First-principles data

[SOGGA] Sc5RuAu4 (P4/mmm), Lu substituting for Sc (site 1 of 3), 10% Lu: D(E) averaged from about 0.4 eV below to about 0.4 eV above E_F = 0.709 states/eV per atom
[GGA-PBEsol] 3R β-CuCNS, Ge_Cu, 1/16 substitution: cell spin magnetic moment = 1 Bohr magnetons, largest on-site spin moment = 0.095 Bohr magnetons
[HSE] Cr1 Hf2 N3 (Immm, orthorhombic), (001) surface plane, t_film = 4.6 Å: magnetization M = 0.63 μB/atom
[HSE] Co1 Hf1 Sc1 Zn1 (P4mm, tetragonal), (110) surface plane, t_film = 6.7 Å: D(E) averaged from about 0.2 eV below to about 0.2 eV above E_F = 0.323 states/eV per atom, largest on-site spin moment = 1.766 Bohr magnetons
[r²SCAN] Lu3In5 (Cmmm): cell parameter a = 9.051 Å, cell parameter along the b axis = 9.225 Å, unit cell dimension c = 4.645 Å, calculated density = 9.411 g/cm3, average nearest-neighbor distance = 3.158 Å, average distance d_avg from Lu to the 12 nearest atoms = 3.257 Å
[HSE] MgV2ZrO6 (R3), neutral F interstitial, 40-atom cell: cell spin magnetic moment = 15 Bohr magnetons, largest on-site spin moment = 1.645 Bohr magnetons
[HSE] alpha-cristobalite GeO2 (P41212), In substituting for Ge, 1 in 8 (remark: doubtful: it includes the strain energy of another functional's geometry): ΔE_sub = 3.98 eV
[r²SCAN] As1 Ga4 N2 P1 (Cm, monoclinic): cell parameter a = 13.34 Å, cell parameter along the b axis = 3.540 Å, unit cell dimension c = 6.163 Å, calculated density = 5.311 g/cm3, average nearest-neighbor distance = 2.078 Å, conventional-cell β = 117.5 °
[GGA-PBEsol] As4 Ni3 Pd1 Sr2 (P-4m2, tetragonal): K_0 = 106 GPa
[GGA-PBEsol] Cs1 H5 K1 N1 (Cm, monoclinic): Debye temperature (elastic) = 164.7 K
[HSE] Cu1 Y1 Zn1 (P-62m, hexagonal), (10-10) surface plane, t_film = 12.2 Å: vacuum work function = 3.15 eV
[GGA-PBEsol] Ga2 Y3 Zn1 (P-3m1, trigonal), neutral Va_Y (next to 7 Ga and 1 Zn), 36 atoms/cell: D(E) averaged from about 0.4 eV below to about 0.4 eV above E_F = 0.628 states/eV per atom
[r²SCAN] H1 Ho1 O1 (F-43m, cubic): G_VRH = 79.14 GPa, polycrystalline Young's modulus (Hill) = 198.9 GPa, C11 = 250.8 GPa, C12 = 79.12 GPa
[r²SCAN] As1 Se3 Y4 (Pm-3m, cubic), neutral Va_As, 32 atoms/cell: D(E) averaged from about 0.4 eV below to about 0.4 eV above E_F = 0.478 states/eV per atom
[GGA-PBEsol] Bi2 Ca1 O4 (Fdd2, orthorhombic): cell parameter a = 11.34 Å, cell parameter along the b axis = 11.91 Å, unit cell dimension c = 6.708 Å, calculated density = 7.659 g/cm3, average nearest-neighbor distance = 2.222 Å, minimum interatomic distance = 2.194 Å
[r2SCAN+D3(BJ)] Hf2SeS3 (Pm): K_0 = 36 GPa
[HLE17] CaLaO4 (Cm): D(E) averaged from about 0.2 eV below to about 0.2 eV above E_F = 1.192 states/eV per atom
[MACE-MPA-0 (machine-learned potential)] Ag6AsPS6 (R3) (remark: doubtful: it relaxed to a cell whose proportions differ from the given one's by over 8%): polycrystalline shear wave velocity = 1.325 km s⁻¹, Debye temperature (elastic) = 157.8 K
[HSE] Ba2 Br3 Cl4 Cs4 I1 (Amm2, orthorhombic): conduction-band effective mass = 0.41 m₀
[r²SCAN] K2MgZrSe3S (Pm): calculated density = 3.773 g/cm3, average nearest-neighbor distance = 2.812 Å, cell parameter a = 6.907 Å, cell parameter along the b axis = 3.945 Å, unit cell dimension c = 7.826 Å, conventional-cell β = 107.2 °
[PBEsol+DMFT] Co1 Ga1 Mn1 (I4mm, tetragonal), (110) surface plane, t_film = 8.3 Å: largest lasting magnetic moment of any d shell in the paramagnetic regime = 3.506 Bohr magnetons, maximum short-time (τ = 0) d-shell moment = 3.668 Bohr magnetons
[GGA-PBEsol] C4 Ca1 O4 (I41/amd, tetragonal), (110) surface plane, t_film = 7.3 Å: surface energy σ = 0.37 J m-2
[optB88-vdW] Nb2Se3, sheet: D(E) averaged from about 0.4 eV below to about 0.4 eV above E_F = 0.420 states/eV per atom
[MS-B86bl] CdZn2S2Te (Imm2), Br substituting for Te, 1 in 5 (remark: doubtful: it includes the strain energy of another functional's geometry): ΔE_sub = 0.50 eV
[GGA-PBEsol] Cu1 Ge2 O7 Sr2 (P-421m, tetragonal), (100) surface plane, t_film = 4.1 Å: magnetization M = 0.08 μB/atom
[PET-OMat-S (machine-learned potential)] Fe4 Hf5 Pd1 (P4/mmm, tetragonal): formation energy = -0.40 eV atom⁻¹
[r²SCAN] Ca1 Ga2 Pd1 Pt1 (I-4m2, tetragonal), Al_Ga, 1/10 substitution: ΔE_sub = -0.15 eV
[r²SCAN] TaTcIrAl (F-43m), (110) surface, 8.7 Å film: surface energy σ = 2.89 J m-2
[DFT-LDA] O2 Ti1, film, in (001) orientation,, with a thickness of about 7 Å: calculated lowest direct bandgap = 1.610 eV
[MGGAC] FeC6N6H8O2 (C2/m, monoclinic), S_N (next to 2 C), 1/12 substitution: cell spin magnetic moment = 9.004 Bohr magnetons, largest on-site spin moment = 3.894 Bohr magnetons
[GGA-PBEsol] GdPd2In (Fm-3m), (110) surface, 7.1 Å film: vacuum work function = 3.58 eV
[PET-MAD-S 1.6 (machine-learned potential)] Ca2 Ra1 Sb2 (P-3m1, trigonal): volume = 40.8 Å3/atom